DFT results

r2SCAN run on Rh5Ru (space group No. 65) finished: E_f = 0.01 eV per atom
r²SCAN, against HSE06's band edges run on Ga2Sr2O5 (space group No. 61), Zn_i finished: EC − ED = 1.28 eV, min(ET − EV, EC − ET) for the deepest defect level = 1.28 eV
the study of doping limits (r²SCAN, against HSE06's band edges) run on BiAcOTe2 (space group No. 129) finished: n-type doping limit (E_CBM − EF) = -0.24 eV, p-type Fermi level limit above Ev = 0.33 eV
r2SCAN run on Ta2ZrC3 (space group No. 71), neutral Vac_C, C-rich limit finished: E_f = 0.47 eV
r2SCAN run on Bi2Li6O7 (space group No. 14) finished: theoretical density = 5.46 g/cc, cohesion energy = 3.95 eV per atom, total DOS at the Fermi energy = 0.02 per eV per atom
RPBE run on Al3Ag2Sr (space group No. 191), (10-10) surface finished: ΔE_ads(COOH) at the RPBE level = -1.33 eV, ΔE_ads(HCOO) at the RPBE level = -2.58 eV, COOH adsorption energy minus HCOO adsorption energy using the RPBE functional = 1.252 eV
r²SCAN+rVV10 run on ReNa2Br6 (space group No. 162) finished: bulk elastic modulus = 12 GPa
B3LYP run on Ti2PbO6 (space group No. 12) finished: computed bandgap energy = 2.46 eV
HSE06 run on LiSrB3S6 (space group Cc) finished: computed bandgap energy = 3.87 eV
PET-MAD, by classical dynamics run on Zr3GaN (space group Cmcm), temperature: 1600 finished: mean linear thermal expansion coefficient from 300 to 1600 K by molecular dynamics with a universal interatomic potential = 9.1 10⁻⁶/K
r2SCAN run on wurtzite CdO (space group No. 186) finished: computed bandgap energy = 0.18 eV; vs lab value: CdO (Fm-3m): optical gap = 2.5 eV
HSE06+D3 run on ZnRb2GeTe4 (space group No. 121) finished: E_f = -0.71 eV per atom
HISS run on HgCdO2 (space group C2/m) finished: computed HISS band gap = 2.76 eV, computed excess of the smallest direct bandgap over the fundamental bandgap at the HISS level = 0.02 eV
G0W0 from r²SCAN run on CdCN2 (space group No. 166) finished: computed fundamental band gap from G₀W₀ = 4.22 eV
an optimally tuned hybrid (PBE-based, with a spin-orbit correction) run on WLi4O5 (space group No. 79) finished: computed band gap indirectness (E_dir − Eg) from the optimally tuned hybrid = 0.05 eV
r²SCAN+rVV10 run on alpha-GeSe (space group Pnma), (301) surface finished: surface formation energy = 0.34 J/m²
r2SCAN run on SnInTe2 (space group No. 166) finished: theoretical density = 6.49 g/cc, energy above the lowest-energy combination of other phases = 63 meV/atom, cohesion energy = 2.86 eV per atom, total DOS at the Fermi energy = 0.45 per eV per atom
r²SCAN, from the Fermi surface run on Ni9Mn2W (space group No. 123) finished: ⟨ωp⟩ = 2.79 eV
r²SCAN+rVV10 run on ZnSiF6 (space group No. 148) finished: smallest principal effective mass of holes = 4.22 m₀, mh* along the heaviest direction = 5.13 m₀, depth of the highest opposite-spin valence state below the valence band maximum = 0.00 eV, energy separation to the next band at the valence band maximum = 0.14 eV
r2SCAN run on Ni3O5B (space group No. 55), (101) surface finished: surface formation energy = 1.27 J/m²
HSE06 run on InMg2AgTe4 (space group No. 121) finished: atomic volume = 34.0 Å3/atom
r2SCAN run on Y15MnO16(O2)8 (space group Cm), (120) surface finished: surface formation energy = 0.93 J/m²
HSE06 run on BeTe (space group No. 216) finished: computed Eg^dir = 4.47 eV, computed band gap with SOC = 2.35 eV, theoretical density = 5.07 g/cc, energy above the lowest-energy combination of other phases = -500 meV/atom; vs lab value: smallest direct gap = 4.2 eV, band gap = 2.8 eV (zinc blende, 300 K, indirect, optical reflection), density = 5.09 g/cm³ (zincblende, calculated density)
r2SCAN run on Zr4NbGa3 (space group I4/mcm), (100) surface finished: E_vac − EF = 3.80 eV
r2SCAN run on ZrMoN (space group P4/nmm) finished: atomic volume = 13.5 Å3/atom
HSE06 run on Li2PdP2O7 (space group Imma) finished: computed bandgap energy = 2.94 eV
r2SCAN run on CrUC2 (space group No. 62) finished: atomic volume = 11.7 Å3/atom
r2SCAN run on V4P3 (space group No. 63), (010) surface finished: E_vac − EF = 4.37 eV
r²SCANh run on LuGa3Nb12O36 (space group Cm) finished: computed bandgap energy = 3.97 eV
r²SCAN+rVV10 run on PtNb2Te6 (space group No. 162), (0001) surface finished: E_vac − EF = 4.60 eV
r2SCAN run on InNi2Y2 (space group No. 127) finished: magnetization M = 0.00 Bohr magnetons per atom
r2SCAN run on SnPtY2 (space group No. 11) finished: bulk elastic modulus = 82 GPa